1. In₈GaSn₅ (I4̄, No. 82): r²SCAN electrons per atom (filled shells, In 5s) 1.3, band centre from the Fermi level (filled shells, In 5s) -4.78 eV, electrons per atom (filled shells, In 5p) 1.7, band centre from the Fermi level (filled shells, In 5p) -3.71 eV, electrons per atom (filled shells, Ga 4s) 1.3, band centre from the Fermi level (filled shells, Ga 4s) -5.58 eV